orthorhombic Na₂CuAs(310) [Cmcm], outermost layer As, subsurface Na
functional: r2SCAN
surface energy: 0.63 J/m²

kukharenkoite-(La) (Ba₂La(CO₃)₃F), (013) slab, outermost layer F, subsurface 4 O
functional: r2SCAN
surface energy: 0.53 J/m²

mattagamite (CoTe₂), (010) slab, outermost layer Te, subsurface Co
functional: r2SCAN
surface energy: 0.45 J/m²

hexagonal Mg₂AuAl(101̄0) [P6₃/mmc], outermost layer a half-occupied layer of Al, subsurface Mg₂Au
functional: r2SCAN
surface energy: 1.09 J/m²

tetragonal Ta₅Ni₄P₄(100) [I4/m], outermost layer P, subsurface Ta
functional: r2SCAN
surface energy: 2.49 J/m²

triclinic C₈H₁₈Cu₃N₁₂O₆S₂(101̄) [P1̄], outermost layer N, subsurface CuHO
functional: r2SCAN+rVV10
surface energy: 0.21 J/m²

rock-salt TmAs [Fm-3m], (111) surface, ending in half a plane of Tm over As
functional: r2SCAN
surface energy: 1.94 J/m²

SbO(SO4) [P-1], (010) surface, ending in O over S and O
functional: r2SCAN
surface energy: 0.13 J/m²

cubic BiPdTe(100) [P2₁3], outermost layer BiTe, subsurface 2 Pd
functional: r2SCAN+rVV10
surface energy: 0.65 J/m²

monoclinic ScNb₂O₆(001) [P2₁/c], outermost layer O, subsurface Nb
functional: r2SCAN
surface energy: 0.93 J/m²

orthorhombic CaNiGa₂(001) [Cmcm], outermost layer Ga, subsurface CaNi
functional: r2SCAN
surface energy: 1.25 J/m²

Mn3As2 [C2/m], (101) surface, ending in half a plane of Mn over half a plane of Mn, As, As, 2 Mn, half a plane of Mn, half a plane of Mn and As
functional: r2SCAN
surface energy: 1.05 J/m²

monoclinic BaCu₂F₈(001) [C2], outermost layer F, subsurface F
functional: r2SCAN
surface energy: 0.32 J/m²

Cu3Au-type Pt₃Sn(110), outermost layer a half-occupied layer of Pt, subsurface PtSn
functional: r2SCAN
surface energy: 1.65 J/m²

BaSeF6 [R-3m], (10-10) surface, ending in F over 2 F and BaSe
functional: r2SCAN
surface energy: 0.16 J/m²

ZrNiSi [Pnma], (100) surface, ending in half a plane of Zr over half a plane of Zr and Ni
functional: r2SCAN
surface energy: 2.52 J/m²

CuAl [Pmma], (001) surface, ending in Cu over Al
functional: r2SCAN
surface energy: 0.95 J/m²

orthorhombic NaIO₂F₂(110) [Cmcm], outermost layer a half-occupied layer of Na, subsurface F
functional: r2SCAN
surface energy: 0.40 J/m²

Sr6Bi2AsP [P21/c], (10-1) surface, ending in 2 Sr over Sr
functional: r2SCAN+rVV10
surface energy: 0.68 J/m²

face-centered cubic Sm(111), outermost layer Sm, subsurface Sm
functional: r2SCAN
surface energy: 0.95 J/m²

cubic Y₃Cu₃Sb₄(100) [I4̄3d], outermost layer a half-occupied layer of Y₂Cu₂, subsurface 2 Sb
functional: r2SCAN
surface energy: 1.21 J/m²

tetragonal Ca₂MgSi₂O₇(001) [P4̄2₁m], outermost layer a half-occupied layer of Ca, subsurface 2 O
functional: r2SCAN
surface energy: 1.10 J/m²

YCuSe2 [C2/m], (100) surface, ending in Cu over Se
functional: r2SCAN
surface energy: 0.26 J/m²

tetragonal CaNi₂As₂(101) [I4/mmm], outermost layer a half-occupied layer of Ca, subsurface Ni
functional: r2SCAN
surface energy: 1.01 J/m²